DFT results

At the r2SCAN+rVV10 level, the reaction AlMe3 → AlMe2* + Me* (dissociative adsorption) on MgO(100) surface without adsorbates (surface cell area 1.41 nm²) shows a Bader partial charge of the reacting magnesium atom at the transition state of 1.73 e, a Bader partial charge of the reacting oxygen atom at the transition state of -1.77 e, a Bader partial charge of the reacting aluminum atom at the transition state of 2.42 e and a Bader partial charge of the reacting carbon atom at the transition state of -0.57 e.